PBEsol predicts that a (101)-oriented Zr5AlPb2 surface (I4/mcm, #140) (t_film = 12.3 Å) has a γ_surf of 1.68 J m-2. HSE06 gives a neutral H interstitial in Mg4Sn3Ge3O16 (P3m1, #156) (26-atom simulation cell) a calculated widest DOS gap near the Fermi level EF of 3.540 eV and a calculated energy gap between occupied and unoccupied states of 0.000 eV. MACE-MPA-0 (machine-learned potential) gives Cd on the Ag site (next to 12 Ag) in Ag3Cu2 (P4/mmm, #123) (1 out of 24) a substitutional energy of -0.20 eV. r2SCAN gives MoIr3 (P63/mmc, #194) a density of electronic states g(E) within roughly 0.4 eV on either side of the Fermi level of 0.606 states/eV per atom. r2SCAN+D3(BJ)-ATM predicts that a neutral missing Cl atom in Rb2OsF2Cl4 (C2/m, #12) (36-atom simulation cell) (remark: doubtful: the run may have ended in a false, metastable or unconverged electronic or spin state) has a total magnetization of the cell of 7 Bohr magnetons and a max. atomic spin moment ms of 1.132 Bohr magnetons. HSE06 predicts that In substituting for Ge (site 7 of 10) in Ge5SiC (Imm2) (5% In) has a density of electronic states g(E) within roughly 0.4 eV on either side of the Fermi level of 0.087 states/eV per atom. r2SCAN predicts that Mg4Pt2GaGe (P-6m2, #187) has a density of electronic states g(E) within roughly 0.2 eV on either side of the Fermi level of 0.148 states/eV per atom. AM05 predicts that a neutral missing Ge atom (next to 4 Sn) in SnGe3Si (P1, #1) (30-atom supercell, referenced to the pure elements) (remark: doubtful: it includes the strain energy of another functional's geometry) has a formation enthalpy of 0.71 eV. vdW-DF3-opt1 gives a neutral H interstitial in Zr2S3 (R-3) (40-atom cell, Zr-rich) (remark: doubtful: it includes the strain energy of another functional's geometry) a formation enthalpy of 0.38 eV. BLYP gives WFe4Zn (F-43m, #216) a density of electronic states g(E) within roughly 0.4 eV on either side of the Fermi level of 0.939 states/eV per atom, a spin polarisation near the Fermi level of -9.90 % and a max. atomic spin moment ms of 1.687 Bohr magnetons. HSEsol predicts that a (11-20)-oriented Sc2Ag2C surface (R-3m, #166) (t_film = 9.7 Å) has a density of electronic states g(E) within roughly 0.2 eV on either side of the Fermi level of 0.388 states/eV per atom. PBEsol gives NaLi2CoF6 (R3) a max. atomic spin moment ms of 3.097 Bohr magnetons. r2SCAN gives Lu on the Y site in Y2Co3ZnGe4 (C222, #21) (1 out of 6) a substitutional energy of 0.37 eV. Stillinger-Weber (force field) predicts that ZnCd3Hg2S4Se2 (P1, #1) has a VRH shear modulus G of 31.61 GPa, a Hill-averaged Young's modulus of 81.27 GPa, a highest Γ-point phonon frequency of the simulation cell of 411.1 cm⁻¹, an energy of mixing ΔE_mix (reference states: Cd3Hg3S4Se2 and Zn3Cd3S4Se2, both in space group P1) of -0.246 meV atom⁻¹, a Poisson's ratio (Voigt–Reuss–Hill average) of 0.285 and an isotropic aggregate VP of 4.177 km/s. LAK predicts that Hf2CN4 (P-3m1, #164) has a directional harmonic mean hole mass ⟨1/mh*⟩⁻¹ of 1.285 m₀. rev-vdW-DF2 predicts that Th3ZrN4I4 (I4mm, #107) (remark: doubtful: the cell and its end members may not have kept one structure) has an energy of mixing ΔE_mix (reference states: ThNI and ZrNI, both in space group P4/nmm) of 12.94 meV atom⁻¹.